First-principles data

RPBE run on Ga1 In1 Se4 Tl2 in I-42m (remark: doubtful: it includes the strain energy of another functional's geometry) finished: excess enthalpy over a mechanical mixture of I4/mcm TlInSe2 and I4/mcm TlGaSe2 = 0.821 meV per atom